{"formula": "InGaZnO4 in a low-density amorphous state at 5.24 g/cm³", "case": "In atom (bonded to 5 O at 2.03 to 2.29 Å), quenched, defect-free, sample ID 7", "xc": "LAK on r²SCAN geometries", "remark": "such values missed their lab check, which had only other elements; a learned potential made the glass", "quadrupole coupling C_Q of ¹¹⁵In [MHz]": -129}